DFT results

crystal; symmetry; system; method; remark; result
GeAs2S2Te2; R3m; at 1.5 GPa; rVV10; doubtful; density of states within about 0.2 eV of the Fermi level 0.074 states/eV per atom
hafnium tantalum vanadium silicide (HfTaVSi₆); #3; -; PW91; -; density of states within about 0.2 eV of the Fermi level 0.267 states/eV per atom
C40 HfSn₂; -; +1.2% biaxial strain in the (0001) plane; GGA-PBE; -; "density of states within about 0.2 eV of the Fermi level 0.426 states/eV per atom; mean in-plane stress, positive in tension 2.251 GPa"
lead strontium hafnium oxide (Pb₂SrHfO₆); #225; -; revPBE; -; density of states within about 0.2 eV of the Fermi level 1.340 states/eV per atom